With r2SCAN, we obtain for Pt$_3$AgCu$_4$ [#25] (remark: doubtful: it includes the strain energy of another functional's geometry) an energy of formation of -0.08 eV per atom.
With optB88-vdW, we obtain for Mo2As2P [Cm] (remark: doubtful: it includes the strain energy of another functional's geometry) an energy of formation of -0.28 eV per atom.
Calculations on Sr$_3$Ga$_3$Ge$_2$TaO$_{14}$ [#150] with WC (remark: doubtful: it includes the strain energy of another functional's geometry) yield an energy of formation of -2.45 eV per atom.
With r2SCAN, we obtain for CeRuAsO [#129] an energy of formation of -2.05 eV per atom.
With r2SCAN+rVV10, we obtain for ZrTiSi$_3$ [#65] (remark: doubtful: it includes the strain energy of another functional's geometry) an energy of formation of -0.37 eV per atom.
Calculations on Cu$_{10}$AlIn [#189] with revTPSS yield an energy of formation of -0.05 eV per atom.
Calculations on Sc$_4$CSeS$_2$ [#66] with HSE06 (remark: doubtful: it includes the strain energy of another functional's geometry) yield an energy of formation of -1.65 eV per atom.
With SevenNet-l3i5 (machine-learned potential), we obtain for monoclinic Au<sub>2</sub>LaMgZn<sub>2</sub> [C2/m] an energy of formation of -0.58 eV per atom.
Calculations on Sr4Sb2S [I4/mmm] with LDA yield an energy of formation of -1.43 eV per atom.
Calculations on GePS [#12] with rev-vdW-DF2 yield an energy of formation of 0.02 eV per atom.
With r2SCAN, we obtain for Ge$_6$SSe$_2$Te$_3$ [#12] an energy of formation of -0.05 eV per atom.
With HSE06, we obtain for MgZnSSe [#160] (remark: doubtful: it includes the strain energy of another functional's geometry) an energy of formation of -1.18 eV per atom.